DFT results

1. a Ge dangling bond (backed by three Ge) near the interface of SiO2 on Ge(001), 0.7 Å into the Ge from interface 1, total charge 0, reaction: Ge• + HCl → Ge-Cl + H: LC-ωPBE (remark: one path at one site in one model; the released atom ends up bonded, not free; an end point may not be fully relaxed; the reactants have a lower arrangement; not checked against measurements) initial-state energy, E_IS, with the lone neutral dangling bond and HCl in the gas phase as the energy zero 0.84 eV
2. clean wz-ZnO(10-10) surface, surface Zn atom (bonded to 3 O, and to O of the adsorbate; 0.1 Å above the adsorbate-free surface's top heavy atom) beside intact adsorbed HCOOH, θ = 0.75 nm⁻²: r2SCAN ΔSCF on r2SCAN+rVV10 geometries (remark: its calibration, in a metal, may not carry over; at best metastable, as a reacted form is lower) Zn 2p3/2 binding energy (referenced to the vacuum level of the adsorbate-free surface, calibrated to one measured line) 1026.20 eV
3. amorphous gallium-zinc oxide (5:1 Ga:Zn), Ga atom (neighbours O at 1.83, 1.83, 1.84 and 1.85 Å; nearest metal Ga at 2.79 Å; 3.03 Å from the defect) at interstitial H (charge +1; as a hydroxyl; nearest metals Ga at 2.4 Å, Ga at 2.5 Å, Ga at 2.9 Å, Ga at 3.0 Å and Ga at 3.0 Å): r2SCAN ΔSCF (remark: not checked against measurements; a learned potential made the glass; without the cell's charged background, about 0.2 eV higher per unit of positive charge) Ga 2p XPS binding energy shift vs. the mean over Ga atoms in the defect-free film 0.19 eV
4. β-Si3N4, O-Ge pair (O_{N}–Ge_{Si}), most stable configuration of each charge state: r²SCAN (remark: not checked against measurements) trace of the relaxation volume tensor for q = -1, E_F at the VBM 4.2 Å^3, relaxation volume for q = -1, E_F at the CBM 1.9 Å^3, sensitivity of the defect formation energy to biaxial tensile strain in the (001) plane, charge state -1, electron chemical potential at the VBM -184 meV/%, strain derivative of the defect formation energy for uniaxial stress along [100] (tensile strain positive), charge state -1, E_F at the VBM, minimum over defect orientations -133 meV/%, maximum strain derivative of the defect formation energy over orientations, uniaxial tension along [100], charge state -1, Fermi level at the VBM 43 meV/%
5. gas-phase dissociation Se(NHMe)(NEtMe) → Se(NHMe) + NEtMe: B2GP-PLYP-D3(BJ)//ωB97X-D3(BJ) (remark: not checked against measurements) bond cleavage energy at 0 K 1.83 eV
6. the reaction SiH2I2* → SiHI2* + H* on Ni/Si-terminated NiSi(111) precovered with 1.9 dmap per nm², 1.54 nm² cell, dmap: 1-dimethylamino-2-propoxide: RPBE//rev-vdW-DF2 (remark: the layer rearranges into a lower form than its reference; the layer has a lower arrangement that the search missed) E_a of the reverse step, with the products adsorbed apart as the reference 0.47 eV
7. amorphous SiO2 with one OH group to six Si (modelled as Si36O75H6), reaction Si-O + HBr → Si-Br + H-O of one molecule with one Si-O bond, at one 1.61 Å bond picked as typical, with the attacked Si bonded to 4 O, and the leaving O to 2 Si at an angle of 156° to the bond, before the molecule comes: r2SCAN+rVV10 (remark: the glass is a bond-switching model) Bader charge on Si at the site of attack 3.27 e, q_Bader(leaving O) -1.63 e
8. the gas-phase dissociative electron attachment e⁻ + SbH2(NHtBu) → SbH2 + NHtBu⁻: PBE0-D3(BJ)//ωB97X-D3(BJ) (remark: not checked against measurements) thermodynamic threshold energy at 0 K 1.64 eV
9. amorphous In-Ga-Zn oxide (In:Ga:Zn = 1:1:2), Zn atom (bonded to 4 O; 2.82 Å from the defect) at interstitial H (charge -1; as H on metal; nearest metals Ga at 1.7 Å, Zn at 2.2 Å, In at 2.2 Å, Zn at 2.8 Å and In at 3.1 Å): r²SCAN (remark: such values missed their lab check; a learned potential made the glass; usually not the lowest form at this charge) ⁶⁷Zn quadrupolar coupling constant C_Q 13.1 MHz, electric field gradient asymmetry parameter 0.89
10. cleavage of the Al-O bond in Al(OH)2(H2O)-OSi(OH)3 (a model cluster for Al silicate) by aqueous HBr, 3 more waters included explicitly, 1 mol dm⁻³ etchant with its components already associated, metal first takes up the new ligand: ωB97M-V/C-PCM//B3LYP-D4 (remark: this method missed its lab check; the change with temperature is unreliable; the metal has fewer neighbors than in many solids, so may react far more easily than its film; the metal may hold too few waters; ωB97M-V's barriers on metals are below measured ones; forms with a further bridge, which can be much lower, were left out) log₁₀(k_TST/s⁻¹) per bond (80 °C, [preassociated etchant] = 1 M) 2.4
11. bare monoclinic HfO2(-111), ligand transfer O* + SOF2 → O-SOF* + F*, which hands F to a top Hf atom (originally bonded to 6 O), 1.31 nm² cell: ωB97M-V//r2SCAN+rVV10 (remark: not checked against measurements) activation barrier relative to the adsorbed state 0.06 eV, energy of the TS referenced to the separated reactants -1.00 eV, reverse barrier 1.76 eV, maximum energy climb along the reaction path, from any state to a later one 0.06 eV
12. reaction Al(N(CH3)2)3* → Al(N(CH3)2)2* + N(CH3)2* on Al/Sc-terminated Al3Sc(111) precovered with 3.4 N(CH3)2 per nm², simulation cell of 2.03 nm² in the surface plane: optB88-vdW//rev-vdW-DF2 (remark: the same calculation in rev-vdW-DF2 missed its lab check on clean surfaces' barriers; the layer rearranges into a higher form than its reference, and a lower one may exist; it binds differently on the clean surface) difference in gas-referenced transition-state energy between the covered and clean surfaces (covered − clean) 1.36 eV
13. baddeleyite (ZrO2), Si-C pair (Si_{Zr}–C_{O}), charge -2, at a 4-fold site of O, C1 symmetry, local vibrational mode: the highest of 2, shared by the defect's Si and C: HSE06 at r2SCAN's lattice (remark: its lab check passed, but had no case like this; the structure may be metastable in r2SCAN) harmonic frequency 873 cm-1
14. hydroxylated hexagonal La2O3(0001) with a surface OH concentration of 10.0 × 10¹⁴ cm⁻², O atom (bonded to H and C, and to La of the surface; donating an H bond to O) of intact adsorbed HCOOH, θ = 0.83 nm⁻²: PBEsol ΔSCF on r2SCAN+rVV10 geometries (remark: not checked against measurements; one of several forms of this termination; the surface is metastable, as it has a lower form; at best metastable, as a reacted form is lower; a bond of the surface opens; a little less sure, as it converged slowly) change in oxygen 1s binding energy from that of oxygen bonded to hydrogen and carbon in HCOOH vapor -4.80 eV
15. rutile-structured TiO2 with 1 lanthanum substituted for titanium and 1 interstitially incorporated lithium per 16 formula units, space group P1, lowest-energy configuration sampled, fully relaxed at zero pressure, a ≤ b in the parent rutile frame: PBEsol (remark: the same calculation in r2SCAN+rVV10 missed its lab check; the rutile cell is partly reconstructed; the rutile cell can't hold a distortion that may lower it; the cell is polar, so this may be a frozen ferroelectric's response; undoped rutile TiO2 comes out much too soft) soft-mode frequency along the a axis 24 cm-1, polar soft-mode frequency ω_SM along b 24 cm-1, ω_soft (E ∥ c) 24 cm-1, soft-mode share of the a-axis lattice permittivity 0.76, fractional soft-mode contribution to ε_ion along b 0.52, soft-mode share of the c-axis lattice permittivity 0.48
16. CdSe (P63mc), WZ, (0001)[2-1-10] shear loading, other σ_ij = 0: r²SCAN strain normal to the shear plane at 1.4% shear strain 0.0 %, strain normal to the shear plane at 3.5% shear strain 0.0 %, strain normal to the shear plane at 7% shear strain 0.0 %, strain normal to the shear plane at 10.5% shear strain 0.0 %, strain normal to the shear plane at 14% shear strain 0.0 %, strain normal to the shear plane at 17.5% shear strain -0.1 %